Calculated properties

| formula | symmetry | system | measured | functional | remark | computed band-gap energy [eV] |
|---|---|---|---|---|---|---|
| NbKSe₃ | R3m | - | - | WC | doubtful: the gap is so narrow that the bands may be crossed or inverted | 0.1 |
| Ti₃Bi₄O₁₂ | I4/mmm | initial space group I4/mmm | Ti3Bi4O12 (phase not stated): band gap 2.9 eV (photocatalyst sample) | hybrid DFT (HSE06) | - | 2.7 |
| O3-CoNaO₂ | - | uniaxial [1-100] strain of +3% | - | hybrid DFT (HSE06) | - | 3.9 |
| MoKS₂ | P-1 | uniaxial [100] strain of +2% | - | DFT-PBE | - | 0.8 |